DFT results

According to HSE06 ΔSCF on r²SCAN geometries, an O atom (neighbours Ga at 1.82 Å (which has 4 O), Ga at 1.85 Å (4 O), In at 2.07 Å (5 O); 2.33 Å from the defect) at an O vacancy (charge +2; the missing O was bonded to 2 In, 1 Ga and 1 Zn; nearest metals Ga at 2.0 Å, In at 2.1 Å, In at 2.5 Å, Zn at 2.6 Å and Zn at 3.2 Å) in amorphous phase of In-Ga-Zn-O with 4:2:3 cation stoichiometry (remark: not checked against measurements; a learned potential made the glass; without the cell's charged background, about 0.2 eV higher per unit of positive charge) has a XPS chemical shift ΔE_b of the O 1s level relative to its mean in the defect-free film of 0.59 eV.
According to r²SCAN ΔSCF on r²SCAN+rVV10 geometries, an O atom (bonded to C; accepting an H bond from O; one of 2 alike) of intact adsorbed Mo(CO)6 on hydroxylated monoclinic HfO2(-111), with 2.3 terminal OH and 2.3 bridging OH per nm² (coverage 0.76 per nm²) (remark: not checked against measurements; a bond of the surface opens) has a core-level O 1s binding-energy shift (relative to O bonded to C in gaseous hexacarbonylmolybdenum) of -1.41 eV, an initial-state part of the O 1s shift (relative to O bonded to C in gaseous hexacarbonylmolybdenum) of -0.27 eV and a final-state (screening) part of the O 1s shift (relative to O bonded to C in gaseous hexacarbonylmolybdenum) of -1.14 eV.